Ruddlesden-Popper Sr2TiO4 ((001) film at -3% biaxial strain, space group Cmce) was studied in r2SCAN+rVV10 (remark: not checked against measurements), where its strain energy relative to the unstrained cell equals 168.1 meV per formula unit and its average in-plane normal stress (positive in tension) equals -9.1 GPa.